Calculated properties

Formula, Symmetry, Theory, Result
TaMnRu2, "P4/mmm, tetragonal", r2SCAN meta-GGA, log moment slope with log volume 0.53; hydrostatic bulk modulus 239 GPa
La2MgNi4Ge3, "P-4m2, tetragonal", r2SCAN meta-GGA, bulk modulus 108 GPa
Hf3RuAl3Si2, P-62m, r2SCAN meta-GGA, cohesive energy with spin-orbit coupling 5.61 eV/atom
Sr4In5Sn6, "Cmc21, orthorhombic", r2SCAN meta-GGA, states at the Fermi level per eV per atom of its element (Sr 4d) 0.19; states at the Fermi level per eV per atom of its element (In 5s) 0.13; states at the Fermi level per eV per atom of its element (In 5p) 0.14; states at the Fermi level per eV per atom of its element (Sn 5s) 0.022; states at the Fermi level per eV per atom of its element (Sn 5p) 0.25
Fe2O(BO3), "Pmc21, orthorhombic", r²SCAN+U, electron density of states mass 9.8 m_e; effective density of conduction states at 300 K 7.7e+20 per cm³; distance to the next conduction band of its spin 0.43 eV; hole mass 19 m_e; hole density of states mass 21 m_e; effective density of valence states at 300 K 2.4e+21 per cm³
Na2Y2UTe6, "C2/m, monoclinic", r²SCAN+rVV10, hole mass (at 10° from [101]) 1.3 m_e; hole mass (along b) 4.9 m_e; hole mass (at 13° from [10−1]) 7.3 m_e
SrLaC4, C2/m, r2SCAN meta-GGA, nearest neighbours (C–C) 1.27 Å; nearest neighbours (La–C) 2.67 Å; nearest neighbours (Sr–C) 2.73 Å
LiLa2InS5, Cmc21, r2SCAN meta-GGA, mean Bader basin volume (Li) 3.8 Å³; mean Bader basin volume (La) 20.8 Å³; mean Bader basin volume (In) 16.3 Å³; mean Bader basin volume (S) 27.8 Å³